O vacancy decorated with NH near the interface of amorphous HfO$_2$ on amorphous In$_2$O$_3$, d$_{int}$ = 0.0 Å (in a-HfO$_2$, from interface #1) by TASK (remark: one site in one model; the glass itself may hold the carrier; the passivant doesn't stay bonded at the defect; the defect moves or rebonds away from this site; its depth differs with its charge; the same calculation in HSE06 missed its lab check) -> (+5/0) charge transition level above the VBM of amorphous In$_2$O$_3$ 0.81 eV